Computed values

r2SCAN+rVV10 run on NH4InCl4 (I41/a, #88) finished: distance to the next valence band = 0.00 eV
r2SCAN+rVV10 run on RbCu2TaTe4 (Ama2) finished: distance to the next valence band = 0.06 eV
r2SCAN run on Ba6La2Ga4O15 (Cc) finished: distance to the next valence band = 0.00 eV
r2SCAN run on Li2CrO4 (R-3, #148) finished: distance to the next valence band = 0.00 eV
r2SCAN+rVV10 run on Pb3Se2Cl2 (C2/m, #12) finished: distance to the next valence band = 0.61 eV
r2SCAN+rVV10 run on Cs2MgCl4 (Pnma, #62) finished: distance to the next valence band = 0.00 eV
r2SCAN+rVV10 run on W3MoTe6Se2 (P-6m2) finished: distance to the next valence band = 0.08 eV
r2SCAN+rVV10 run on Ba3O2Cl2 (C2/m, #12) finished: distance to the next valence band = 0.53 eV
r2SCAN run on InAlO3 (P63/mmc) finished: distance to the next valence band = 0.12 eV
r2SCAN+rVV10 run on NaAg2InBr6 (R3, #146) finished: distance to the next valence band = 0.00 eV
r2SCAN run on Tl2UO4 (I4/mmm) finished: distance to the next valence band = 0.84 eV
r2SCAN+rVV10 run on Rb2Ag2ThS4 (C2/m, #12) finished: distance to the next valence band = 0.42 eV